compound & case & functional & remark & result \\
\hline
one B atom on a free-standing h-BN monolayer with a single-hexagon pore (six atoms removed), each of the 6 pore-edge atoms saturated by one H & saddle-point configuration for penetration & r2SCAN+rVV10 & bonds of the sheet break open; changing places with one of the sheet's atoms may be far easier & wavenumber of the guest's highest vibration in the harmonic approximation (sheet immobilised) 870 cm^-1; harmonic vib. freq. of the guest (2nd highest, frozen host) 577 cm^-1; wavenumber of the guest's 3rd highest vibration in the harmonic approximation (sheet immobilized) 497 cm^-1 \\
one Se guest atom on free-standing monolayer h-BN containing a four-atom pore (one N site and its three neighbours) whose 6 rim atoms each bear one H & in the landing configuration & r2SCAN+rVV10 & within the noise & wavenumber of the guest's 3rd highest vibration in the harmonic approximation (sheet immobilized) 69 cm^-1 \\
one Se atom on free-standing graphene with a divacancy rebuilt as three pentagons and three heptagons & where it lands & r2SCAN+rVV10 & - & wavenumber of the guest's highest vibration in the harmonic approximation (sheet immobilised) 221 cm^-1 \\
one F atom on free-standing graphene with a divacancy whose 4 rim atoms each carry one H & in the landing configuration & r2SCAN+rVV10 & - & wavenumber of the guest's highest vibration in the harmonic approximation (sheet immobilised) 572 cm^-1; harmonic vib. freq. of the guest (2nd highest, frozen host) 251 cm^-1; wavenumber of the guest's 3rd highest vibration in the harmonic approximation (sheet immobilized) 244 cm^-1 \\
one Br atom on free-standing graphene with a divacancy whose 4 rim atoms are replaced by N and O in turn & in the landing configuration & r2SCAN+rVV10 & - & wavenumber of the guest's highest vibration in the harmonic approximation (sheet immobilised) 108 cm^-1 \\
system of one S atom and a single unsupported 1H-MoS$_2$ sheet without defects & saddle-point configuration for penetration & r2SCAN+rVV10 & bonds of the sheet break open; the guest pulls one of the sheet's atoms from its place; changing places with one of the sheet's atoms may be far easier & wavenumber of the guest's highest vibration in the harmonic approximation (sheet immobilised) 549 cm^-1; harmonic vib. freq. of the guest (2nd highest, frozen host) 511 cm^-1; guest-only harmonic frequency, 3rd highest mode (sheet fixed, imaginary shown negative) -128 cm^-1 \\
H$_2$O (one molecule) on free-standing 1H-MoS$_2$ monolayer with a ring pore of three Mo and three S columns & saddle-point configuration for penetration & r2SCAN+rVV10 & the gas bonds to the opening on its way, and may stay there; the molecule can also react with the sheet & harmonic vibrational wavenumber ν̃ of the guest, 7th highest mode, host atoms frozen 170 cm^-1; imaginary wavenumber along the reaction path (frozen sheet) 270 cm^-1 \\
single H$_2$ molecule on an intact free-standing monolayer of trigonal-prismatic (1H) WS$_2$ & saddle-point configuration for penetration & r2SCAN+rVV10 & the gas bonds to the opening on its way, and may stay there; the molecule splits and forms again on the way & wavenumber of the guest's highest vibration in the harmonic approximation (sheet immobilised) 2471 cm^-1; harmonic vib. freq. of the guest (2nd highest, frozen host) 1810 cm^-1; wavenumber of the guest's 3rd highest vibration in the harmonic approximation (sheet immobilized) 1007 cm^-1; harmonic vibrational wavenumber ν̃ of the guest, 4th highest mode, host atoms frozen 561 cm^-1; harmonic vibrational wavenumber ν̃ of the guest, 5th highest mode, host atoms frozen 502 cm^-1; imaginary wavenumber along the reaction path (frozen sheet) 598 cm^-1 \\
one Cl atom on free-standing monolayer h-BN with a four-atom hole (one B and its three neighbours) & saddle-point configuration for penetration & r2SCAN+rVV10 & bonds of the sheet break open & wavenumber of the guest's highest vibration in the harmonic approximation (sheet immobilised) 474 cm^-1; harmonic vib. freq. of the guest (2nd highest, frozen host) 375 cm^-1 \\